First-principles data

When the Ca–Rb pair (neutral atoms, isolated) (lowest-energy electronic solution found, classical scattering integral over the repulsive part of the pair potential, energy as ECM) is calculated with scalar-relativistic ωB97M-V (remark: not checked against measurements), the momentum-transfer cross section (at 100 eV) is 4.54 Å², the momentum-transfer cross section (at 300 eV) is 2.58 Å², the momentum-transfer cross section (at 1000 eV) is 1.24 Å² and the momentum-transfer cross section (at 3000 eV) is 0.596 Å². We ran r2SCAN+rVV10 on the band of the scissor of PH2 bonded to Si (one mode per cell) at the reacting site after the step PH3(g) → PH2* + H* (at the two atoms of one dimer (bare Si and bare C)) on clean Si(001)-(2×1) surface (cell area 2.4 nm²) (remark: the product may have lower forms) and found that its harmonic wavenumber is 1073 cm-1 and its harmonic wavenumber with D in place of H is 772 cm-1. When the reaction MoOBr2* → MoOBr* + Br* on Si-terminated hexagonal MoSi2(10-11) is calculated with rev-vdW-DF2, the Mo-Br distance in the transition state (breaking bond) is 3.27 Å, the magnitude of the transition state's imaginary frequency (rigid slab) is 70 cm-1, the net Bader charge on the adsorbate in the transition state is -1.69 e and the zero-point correction to the forward barrier is -0.01 eV. When Si–C acid hydrolysis by H3O⁺(aq) in SiC or SiCO modeled as a Si(OH)F2-CH2SiH3 cluster (associative pathway, 3 additional explicit waters, etchant concentration 1 mol/L) is calculated with DLPNO-CCSD(T)/CBS//B3LYP-D4 plus ωB97M-V/SMD solvation (remark: this method missed its lab check; a structure keeps a stray imaginary mode; probably too high, as the hydronium must stay beside the bond), the Gibbs energy of the intermediate relative to the separated reactants (adduct, 25 °C) is 64.2 kJ/mol. When a Ge dangling bond (backed by two Ge and one O) with added H near the interface of HfO2 on Ge(001) (0.3 Å into the Ge from interface 2, the lower (001) face of Ge against HfO2) is calculated with HSE06 (remark: one site in one model; a lower structure may be missing; not checked against measurements), the binding energy (positive if bound) relative to interstitial H 5.3 Å into the Ge (Fermi level at the VBM of Ge) is 1.81 eV, the binding energy (positive if bound) relative to interstitial H 5.3 Å into the Ge (Fermi level at mid-gap of Ge) is 1.84 eV and the binding energy (positive if bound) relative to interstitial H 5.3 Å into the Ge (Fermi level at the CBM of Ge) is 1.37 eV. We ran optB88-vdW//rev-vdW-DF2 on the elementary step CHCHCHCHCHO* + O* → CCHCHCHCHO* + OH* on Ni(111) (remark: the same calculation in rev-vdW-DF2 missed its lab check) and found that its activation barrier from the separately adsorbed reactants is 1.36 eV. We ran ωB97M-V//ωB97X-D3(BJ) on the TaCl4⁻ + GeH3 dissociation channel of gas-phase Ta(GeH3)Cl4⁻ (remark: not checked against measurements; a ground state's spin is unsure) and found that its dissociation energy at 0 K is 2.32 eV. We ran rev-vdW-DF2//r2SCAN+rVV10 on tetrakis(tert-butoxo)hafnium adsorbed on a full inhibitor layer of aniline (bound by aniline → C6H6N* + ½ H2; 1.9 per nm²) on clean ruthenium (0001) surface (1.57 nm² supercell) (remark: not checked against measurements) and found that its molecular adsorption energy (negative if bound) is -0.92 eV. When ZrSi2 (space group Cmcm) is calculated with LAK (remark: not checked against measurements), the ballistic conductance per area (across the (001) plane) is 0.373 ×10¹⁵ S/m², the ballistic conductance per area (across the (100) plane) is 0.328 ×10¹⁵ S/m², the ballistic conductance per area (across the (010) plane) is 0.204 ×10¹⁵ S/m², the ballistic conductance per area (across the (110) plane) is 0.324 ×10¹⁵ S/m², the ballistic conductance per area (across the (101) plane) is 0.343 ×10¹⁵ S/m² and the ballistic conductance per area (across the (011) plane) is 0.368 ×10¹⁵ S/m². When subsurface H_i below the stepped Ir(211) surface (7 H adatoms per cell (9.6 nm⁻²), the most weakly bound one moved to its preferred site between 2.15 and 4.3 Å deep while the rest remain adsorbed) is calculated with BEEF-vdW on rescaled rev-vdW-DF2 geometries (remark: the same calculation in rev-vdW-DF2 missed its lab check on pure metals), the energy relative to H on the surface is 1.40 eV. We ran rev-vdW-DF2 on the elementary step CH2CHCHCH* + O* → CH2CHCHC* + OH* on Rh(111) (remark: this method missed its lab check) and found that its activation barrier from the separately adsorbed reactants is 1.29 eV. We ran rev-vdW-DF2//r2SCAN+rVV10 on the ligand transfer F* + SOCl2 → Cl* + SOFCl, which hands Cl to a top In atom (originally bonded to 3 O and 3 F) on F-terminated bixbyite In2O3(111) (3.4 F nm⁻²) (1.78 nm² surface cell) (remark: not checked against measurements) and found that its adsorption energy before reaction (negative if bound) is -0.72 eV, its reaction energy (from the separated reactants to the adsorbed products, before desorption) is 0.46 eV and its reaction energy (from the separated reactants to the separated products, in the surface's lowest form found) is -0.35 eV. When the Mn(Ga)-V(Ga) associate in hexagonal GaN (μ_tot(q = -1) = 2 μB, μ_tot(q = -2) = 3 μB) is calculated with HSE06 (remark: the spin is unsure; may be a broken-symmetry spin state), the mass-weighted displacement ΔQ between the charge states (-1/-2) is 1.69 amu^½ Å and the largest displacement of an atom between the charge states (-1/-2) is 0.10 Å. We ran r2SCAN on the Al monovacancy on C2/m CuAl(110) with Al termination (ideally cut from the bulk at the most stable terminating plane, unit-cell β of 125°) (remark: not checked against measurements; a lower form of the defect may exist; this ideal face wouldn't be stable in equilibrium) and found that its effective formation energy (against the bulk, stoichiometric crystal at 300 °C) is 0.25 eV. When gaseous TiCl2(NMe2)2⁺ (doublet, cation of: dichlorobis(dimethylamido)titanium) is calculated with ωB97X-D3(BJ), the Hirshfeld charge on the Ti atom is 0.52 e, the Hirshfeld charge on each Cl atom is -0.09 e, the least positive Hirshfeld charge on one dimethylamido ligand is 0.25 e, the most positive Hirshfeld charge on one dimethylamido ligand is 0.40 e, the Hirshfeld spin population on the Ti atom is -0.21 and the Hirshfeld spin population on each Cl atom is 0.01. We ran r2SCAN+rVV10 on the polar Pca2₁ phase of ZrO2 with 3.12 cat.% Mn and compensating vacancies on 1.56% of O sites (fully relaxed, single Zr31MnO63 SQS) and found that its mean Bader charge of Mn is 1.51 e, its mean Bader charge of Zr is 2.69 e and its mean Bader charge of O is -1.35 e.